{"formula": "Ga3AlAs4", "sg": "I-42m", "xc": "DFT (PBEsol)", "a-axis lattice constant [Å]": 5.689, "c-axis length [Å]": 11.38}
{"formula": "ordered MoS1.5Se0.5", "sg": "Pmn2_1, no. 31", "case": "phosphorus replacing sulfur (site 3 of 3), 8.33% P", "xc": "PBE+D3(BJ)", "a-axis lattice constant [Å]": 3.192, "cell parameter along the b axis [Å]": 12.04, "c-axis length [Å]": 5.522, "average bond length at the dopant site (3 nearest neighbors) [Å]": 2.415, "lattice volume change on a per-atom basis [%]": -1.289}